First-principles data

According to DFT (LDA), Cs2MoF5 (P4/mmm) (+0.75% biaxial strain in the (001) plane) (remark: not the ground state) has a magnetization M of 0.38 μB per atom.
According to HSE12s, Co$_{2}$NbRu (P4/mmm) (keeping the VRuCo$_{2}$ lattice) has a magnetization M of 0.67 μB per atom.
At the DFT-PBEsol level, CrZr$_{5}$ (P4/mmm) shows a magnetization M of 0.19 μB per atom.
According to M05-2X, GaInMnTe$_{4}$ (I$\bar{4}$) (keeping the MgInGaTe$_{4}$ lattice) has a magnetization M of 0.71 μB per atom.
According to vdW-DF-cx, B$_{2}$Mn$_{2}$Rh (Cmmm) (applied [010]–[001] shear of +3%) has a magnetization M of 1.10 μB per atom.
At the DFT-HSE06 level, wolframite-type MoNiO$_{4}$ ((001) biaxial strain, ε = -1%) (remark: not the ground state) shows a magnetization M of 0.33 μB per atom.
According to DFT (LDA), Mo2MnVPt4 (Cmmm) has a magnetization M of 0.29 μB per atom.
At the DFT-PBEsol level, FeKO$_{6}$Sc$_{2}$ (R$\bar{3}$) (keeping the KLa$_{2}$FeO$_{6}$ lattice) shows a magnetization M of 0.30 μB per atom.
At the SOGGA level, LiLu$_{2}$O$_{6}$Ru (P2$_{1}$/c) shows a magnetization M of 0.30 μB per atom.
At the BLYP level, MoN$_{4}$TiZr$_{2}$ (P3m1) (keeping the TiNb$_{2}$MoN$_{4}$ lattice) shows a magnetization M of 0.00 μB per atom.
At the r2SCAN+rVV10 level, HfPtReSe$_{6}$ (P3m1) (keeping the HfZrPtSe$_{6}$ lattice) shows a magnetization M of 0.31 μB per atom.
According to optB88-vdW, Co$_{2}$Fe$_{3}$Pt (Cmmm) has a magnetization M of 1.86 μB per atom.